DFT results

With HISS, we obtain for an As vacancy close to the interface between Al₂O₃ and the cation-terminated (001) surface of In₀.₅Ga₀.₅As (4.8 Å into the In0.5Ga0.5As from interface 2, the lower cation-terminated (001) face of In0.5Ga0.5As against Al2O3, at a site bonded to 2 Ga + 2 In, Fermi level at the VBM of In0.5Ga0.5As, against grey As) (remark: one site in one model; not checked against measurements) an E_form(q = +3) of 2.46 eV, an E_form(q = +2) of 2.75 eV, an E_form(q = +1) of 2.43 eV and an E_form(q = -1) of 4.30 eV.